A C atom (in a molecule with no bond to the surface; bonded to 3 H and N; one of 2 alike) of intact adsorbed HNMe2 on α-cristobalite SiO₂(101) surface with 4.9 single silanol groups per nm² (θ = 0.61 nm⁻²) was studied in HSE06 ΔSCF on r²SCAN+rVV10 geometries (remark: its lab check passed, but had no case like this), where its core-level C 1s binding energy (from the vacuum level of the adsorbate-free surface, calibrated to one measured line) equals 291.34 eV.